Computed values

1. yttrium aluminum garnet (Y3Al5O12), interstitial iron atom (Fe_i), with the pure elements as reservoirs: r2SCAN with HSE06 band edges (remark: a lower state may be missing; not checked against measurements) formation energy with Fermi level in mid gap 3.74 eV, most stable charge with Fermi level in mid gap 2 e
2. bare NiAl(110), ordered monolayer of the carboxylic acid C7H6O2 (R-COOH → RCOO* + ½ H2, R = phenyl): rev-vdW-DF2 (remark: not checked against measurements; a small difference, which magnifies errors) reaction energy per added molecule (on going from 3.46 to 4.33 per nm², negative if favourable) -2.2 eV